{"compound": "cristobalite-like GeSe2", "space_group": "I-42d", "system": "K interstitial", "method": "r2SCAN+rVV10", "remark": "this charge state isn't settled", "nearest-neighbour distance dNN of K (neighbour: Se), charge -1 [Å]": 2.88, "nearest-neighbour distance dNN of K (neighbour: Se), charge -3 [Å]": 2.92}